Simulation summary

orthorhombic TaNb2W5 (Cmcm, no. 63) by r2SCAN => cell parameter a 6.419 angstrom, unit cell dimension b 12.86 angstrom, length of lattice vector c 6.425 angstrom, density ρ 16.10 g/cm³, average nearest-neighbor distance ⟨d_NN⟩ 2.774 angstrom, average bond length from Ta to its 8 closest atoms 2.796 angstrom
SiSn (Fmmm), (001) surface, 16.4 Å film, hydrogen-capped by rev-vdW-DF2 (remark: doubtful) => workfunction 4.1 eV
cubic TiVRuSn (F-43m, no. 216), (110) slab, 6.7 Å film by r2SCAN => workfunction 4.3 eV
trigonal In2AlN3 (P-3m1, no. 164), (11-20) slab, 7.9 Å film by r2SCAN => workfunction 4.6 eV
orthorhombic TaPd2 (Immm, no. 71) by HSE06 => average DOS within approximately ±0.4 eV of the Fermi level 0.452 states/eV per atom
tetragonal Ac4Cu4O4Se3S (I4mm, no. 107) by HSE06 => heat of formation -2.2 eV atom⁻¹
NpRu2Si2 (I4/mmm) by PBEsol => magnetic moment per atom 0.7 Bohr magnetons per atom
TaNi4P2 (P42/mnm) by PBEsol => stiffness matrix element C33 348.8 GPa, stiffness matrix element C44 113.2 GPa, isotropic Poisson ratio (VRH) 0.328, polycrystalline longitudinal elastic wave velocity v_l 6.094 km/s, aggregate shear-wave velocity V_S 3.081 km/s, Debye temperature Θ_D from the average sound velocity 456.7 K
TaIr7 (Fm-3m), neutral Ta-on-Ir antisite (next to 10 Ir and 2 Ta), 32-atom cell, Ir-rich by HSE06 (remark: doubtful: it includes the strain energy of another functional's geometry) => E_form 2.0 eV
tetragonal BaCuGa3 (I4mm, no. 107), (100) slab, 4.4 Å film by HSE06 (remark: doubtful: it includes the strain energy of another functional's geometry) => surface energy per unit area 0.8 J/m²
PdAg4Zn5 (P4/mmm), (101) surface, 12.1 Å film by LDA (remark: doubtful: it includes the strain energy of another functional's geometry) => surface energy per unit area 1.8 J/m²
Sc2Ru3Al (Cmmm), (100) surface, 4.3 Å film by PET-MAD-S 1.6 (machine-learned potential) => surface energy per unit area 2.2 J/m²